DFT results

According to DFT-r2SCAN, CoFe3 (Immm, #71) has a G of 101 GPa, an elastic modulus (E) of 259 GPa, a Poisson coefficient of 0.28, a mass per unit volume of 8.17 g/cm³, a modulus of hydrostatic compression of 192 GPa and an elastic anisotropy index Aᵁ of 0.50.
According to DFT-r2SCAN, BaRuRhAs2 (I-4m2) has a G of 45.2 GPa, an elastic modulus (E) of 116 GPa, a Poisson coefficient of 0.28, a mass per unit volume of 7.58 g/cm³, a modulus of hydrostatic compression of 83.3 GPa and an elastic anisotropy index Aᵁ of 1.0.
According to DFT-r2SCAN, Sc2AgZn16 (R3m) has a G of 52.8 GPa, an elastic modulus (E) of 135 GPa, a Poisson coefficient of 0.27, a mass per unit volume of 7.22 g/cm³, a modulus of hydrostatic compression of 99.4 GPa and an elastic anisotropy index Aᵁ of 0.06.
According to r2SCAN+rVV10, C6H6ClN5 (P21) has a G of 6.0 GPa, an elastic modulus (E) of 16.3 GPa, a Poisson coefficient of 0.35, a mass per unit volume of 1.60 g/cm³, a modulus of hydrostatic compression of 16.7 GPa and an elastic anisotropy index Aᵁ of 6.9.